- (100) In<sub>2</sub>ZnLaMg surface (No. 119), d<sub>slab</sub> = 9.0 Å: HISS WF 3.28 eV
- Ag<sub>3</sub>Au<sub>2</sub> (No. 12): vdW-DF-cx (remark: doubtful: it includes the strain energy of another functional's geometry) enthalpy of formation -0.05 eV atom⁻¹
- GaTi<sub>6</sub>N (No. 148): HSE06 (remark: doubtful: it includes the strain energy of another functional's geometry) enthalpy of formation -0.66 eV atom⁻¹
- Sc2Al3Ge2 (C2/m), (100) surface, 4.8 Å film: PBEsol surface formation energy 1.33 J/m^2